First-principles data

Q: What does r2SCAN+rVV10 give for the (100) ordered GeTe0.8S0.2 surface [No. 44] (terminated by Ge5Te4S over Ge5Te4S, from the bulk band edges)?
A: The VBM depth below vacuum is 4.48 eV.

Q: What does r2SCAN give for the (11-1) surface of Ba2LaBiO6 [C2/m] (ending in O over 2 Ba, from the bulk band edges)?
A: The VBM depth below vacuum is 4.34 eV.

Q: What does HSE06 give for the (201) Sr2ZrTe4 surface [No. 55] (terminated by Sr over Te, from the bulk band edges)?
A: The VBM depth below vacuum is 4.30 eV.

Q: What does HSE06 give for the (10-11) magnesium hexafluorogermanate surface [No. 148] (terminated by half a layer of Mg over F, from the bulk band edges)?
A: The VBM depth below vacuum is 12.40 eV.

Task: estimate the HSE06 result for the (110) Cu2MgGeTe4 surface [No. 121] (terminated by Te over 2 Cu, from the bulk band edges).
Answer: VBM depth below vacuum 5.74 eV

Q: What does r2SCAN give for the (110) surface of LaTaO4 [C2/c] (ending in LaO over O, from the bulk band edges)?
A: The VBM depth below vacuum is 5.13 eV.

Task: estimate the HSE06 result for the (001) Al7BN8 surface [No. 8] (terminated by N over Al2N, from the bulk band edges).
Answer: VBM depth below vacuum 6.30 eV

Task: estimate the r2SCAN result for the (100) LiBeAs surface [No. 129] (terminated by LiBeAs over LiBeAs, from the bulk band edges).
Answer: VBM depth below vacuum 4.44 eV